With r2SCAN+SOC, we obtain for GaInNb (space group Cmcm, No. 63) a DOS within ~0.2 eV of E_F of 0.327 states/eV per atom. With LDA, we obtain for RuTe5 (space group Cmmm, No. 65) (at 1.5 GPa) a DOS within ~0.2 eV of E_F of 0.633 states/eV per atom. Calculations on ordered Mn3In0.5Ga0.5C (space group Fm-3m, No. 225) (+2% uniaxial strain along [001]) with PBEsol yield a DOS within ~0.2 eV of E_F of 0.819 states/eV per atom, a spin polarization ratio near the Fermi energy of -39.75 %, a largest atomic spin magnetic moment of 1.353 μB, a ΔE vs. the undeformed cell of 5.365 meV/atom and a uniaxial stress (tension positive) of 7.496 GPa. Calculations on PdV (space group Pmma, No. 51) (+0.75% uniaxial strain along [100]) with r²SCAN yield a DOS within ~0.2 eV of E_F of 1.200 states/eV per atom, a Fermi velocity averaged over the Fermi surface of 2.893 10⁵ m/s, a ΔE vs. the undeformed cell of 0.714 meV/atom and a uniaxial stress (tension positive) of 1.903 GPa. With LDA, we obtain for Cd2ZnLa3 (space group P4/mmm, No. 123) (on the lattice of La3ZnIn2) a DOS within ~0.2 eV of E_F of 1.011 states/eV per atom. With r²SCAN, we obtain for MoIr5 (space group Cmmm) (at 12 GPa) a DOS within ~0.2 eV of E_F of 0.658 states/eV per atom. Calculations on ZnNiBaH6 (space group P-6m2, No. 187) with r2SCAN+rVV10 yield a DOS within ~0.2 eV of E_F of 0.098 states/eV per atom. With PBEsol, we obtain for IrPrSi (space group P4/nmm, No. 129) a DOS within ~0.2 eV of E_F of 1.889 states/eV per atom, a spin polarization ratio near the Fermi energy of 87.99 %, a largest atomic spin magnetic moment of 1.958 μB, a modulus of rigidity (Hill average) of 53.59 GPa, a VRH-averaged elastic modulus E of 136.0 GPa and a second-order elastic constant C11 of 215.6 GPa. Calculations on Au2Ti2C (space group R-3m, No. 166) with BLYP yield a DOS within ~0.2 eV of E_F of 0.471 states/eV per atom. Calculations on Au5Co (space group Cmmm, No. 65) with r2SCAN+rVV10 (remark: not the ground state) yield a DOS within ~0.2 eV of E_F of 0.316 states/eV per atom, a spin polarization ratio near the Fermi energy of -17.34 % and a largest atomic spin magnetic moment of 2.046 μB. With HSE06, we obtain for TlWOBr4 (space group C2/m, No. 12) (+0.8% biaxial strain in the (100) plane) a DOS within ~0.2 eV of E_F of 0.506 states/eV per atom. With PBEsol, we obtain for Mn3Ga2Al (space group Cmmm) (+4.5% shear strain between [010] and [001]) a DOS within ~0.2 eV of E_F of 0.498 states/eV per atom, a spin polarization ratio near the Fermi energy of -33.10 %, a largest atomic spin magnetic moment of 2.420 μB, a ΔE vs. the undeformed cell of 9.398 meV/atom and a shear stress of 5.232 GPa. With vdW-DF-cx, we obtain for CuGeAsS (space group R3m) a DOS within ~0.2 eV of E_F of 0.080 states/eV per atom. With PBEsol, we obtain for CuPd2Zn (space group Fm-3m, No. 225) (+0.8% biaxial strain in the (110) plane) a DOS within ~0.2 eV of E_F of 0.175 states/eV per atom, a Fermi velocity averaged over the Fermi surface of 9.472 10⁵ m/s, a ΔE vs. the undeformed cell of 1.608 meV/atom and a mean biaxial stress (tension positive) of 2.356 GPa. Calculations on AlCuPtNi (space group Pmmm, No. 47) with HSE06 yield a DOS within ~0.2 eV of E_F of 0.217 states/eV per atom, a modulus of rigidity (Hill average) of 86.40 GPa, a VRH-averaged elastic modulus E of 225.3 GPa, a ν_H of 0.304, a longitudinal acoustic velocity (polycrystalline average) of 5.206 km s⁻¹ and a polycrystalline shear wave velocity of 2.763 km s⁻¹. Calculations on PtTiS3Te (space group P3m1, No. 156) with PBEsol+SOC yield a DOS within ~0.2 eV of E_F of 0.263 states/eV per atom. With r²SCAN, we obtain for TiPS (space group P4/nmm) a DOS within ~0.2 eV of E_F of 0.463 states/eV per atom, a free-carrier plasma energy averaged over all directions of 4.247 eV, a basal-plane Drude plasma energy ħω_p of 5.020 eV, an intraband plasma energy for polarisation parallel to the c axis of 1.928 eV, a direction-averaged ρλ of 13.66 10⁻¹⁶ Ω m² and an in-plane ρλ product of 10.18 10⁻¹⁶ Ω m². With rev-vdW-DF2, we obtain for RhAl2 (space group Pmmm, No. 47) (on the lattice of Al2Cu) a DOS within ~0.2 eV of E_F of 0.320 states/eV per atom. With PBEsol, we obtain for V2CO (space group I41/amd) a DOS within ~0.2 eV of E_F of 0.825 states/eV per atom. With HSE06, we obtain for ordered Ge0.5Sn0.5 (space group Pmma, No. 51) (on the lattice of SiSn) a DOS within ~0.2 eV of E_F of 0.020 states/eV per atom. With HSEsol, we obtain for B2 MnNi (+1.6% uniaxial strain along [110]) a DOS within ~0.2 eV of E_F of 0.130 states/eV per atom, a spin polarization ratio near the Fermi energy of 100 %, a largest atomic spin magnetic moment of 4.035 μB, a ΔE vs. the undeformed cell of 1.966 meV/atom and a uniaxial stress (tension positive) of 3.598 GPa. With rMS-RPBEl, we obtain for Ni2PdCo (space group R3m, No. 160) (-1.2% biaxial strain in the (0001) plane) a DOS within ~0.2 eV of E_F of 1.066 states/eV per atom, a Fermi velocity averaged over the Fermi surface of 3.328 10⁵ m/s, a spin polarization ratio near the Fermi energy of -67.66 % and a largest atomic spin magnetic moment of 1.957 μB. With r²SCAN, we obtain for ordered Pd4Te0.5S0.5 (space group P-4, No. 81) (-1.6% biaxial strain in the (001) plane) a DOS within ~0.2 eV of E_F of 0.453 states/eV per atom, a ΔE vs. the undeformed cell of 3.162 meV/atom and a mean biaxial stress (tension positive) of -1.899 GPa. With LDA, we obtain for ZnCuIrLa (space group R3m, No. 160) a DOS within ~0.2 eV of E_F of 0.519 states/eV per atom and a Fermi velocity averaged over the Fermi surface of 4.177 10⁵ m/s.